amorphous Ga-Zn oxide (Ga:Zn = 5:1), Ga atom (with a share of the trapped electrons; neighbours O at 1.87, 1.88 and 1.90 Å; nearest metal Ga at 2.46 Å; 1.63 Å from the defect) at an O vacancy (charge 0; the missing O was bonded to 3 Ga; nearest metals Ga at 1.5 Å, Ga at 1.6 Å, Ga at 2.1 Å, Ga at 3.6 Å and Ga at 3.7 Å) by LAK on r2SCAN geometries (remark: such values missed their lab check; a learned potential made the glass) -> ⁷¹Ga quadrupolar coupling constant C_Q 23.0 MHz, quadrupole asymmetry parameter η 0.82
amorphous ternary oxide containing indium and gallium in a mole ratio of 1 to 5, Ga atom (with a share of the trapped electrons; neighbours O at 1.92, 1.95 and 1.96 Å; H at 2.03 Å; nearest metal Ga at 2.38 Å; 1.36 Å from the defect) at an O vacancy holding one H (charge -1; as H on metal; the missing O was bonded to 3 Ga; nearest metals Ga at 1.4 Å, Ga at 1.9 Å, Ga at 2.0 Å, Ga at 3.2 Å and Ga at 3.5 Å) by r2SCAN (remark: such values missed their lab check; a learned potential made the glass; metals trap two of the electrons, and in HSE06 such forms are almost never as stable as charge +1) -> ⁷¹Ga quadrupolar coupling constant C_Q -25.1 MHz, quadrupole asymmetry parameter η 0.22
amorphous oxide with a metal composition of In:Ga:Zn = 1:4:1, Ga atom (bonded to 5 O at 1.88 to 2.04 Å), sample 3, generated by quenching, no defect introduced by LAK on r2SCAN geometries (remark: such values missed their lab check; a learned potential made the glass) -> ⁷¹Ga quadrupolar coupling constant C_Q -14.2 MHz
amorphous ternary oxide containing gallium and zinc in a mole ratio of 2 to 1, Ga atom (bonded to 4 O; 2.53 Å from the defect) at an O vacancy (charge +2; the missing O was bonded to 3 Ga; nearest metals Ga at 2.5 Å, Ga at 3.3 Å, Zn at 3.3 Å, Zn at 3.4 Å and Ga at 3.5 Å) by HSE06 on r2SCAN geometries (remark: such values missed their lab check; a learned potential made the glass; includes a lasting rearrangement of the glass) -> ⁷¹Ga quadrupolar coupling constant C_Q 33.9 MHz